Calculated properties

Task: estimate the LAK on r2SCAN geometries result for an O atom (bonded to 1 In and 2 Ga; to 2 In and 1 Ga without the defect; 2.67 Å from the defect) at interstitial H (charge -1; as H on metal; nearest metals Ga at 1.8 Å, In at 2.1 Å, In at 2.4 Å, In at 3.3 Å and Ga at 3.5 Å) in indium gallium oxide (amorphous, 1 In per 2 Ga) (remark: such values missed their lab check; a learned potential made the glass; usually not the lowest form at this charge; includes a lasting rearrangement of the glass).
Answer: nuclear quadrupole coupling constant C_Q of ¹⁷O 5.52 MHz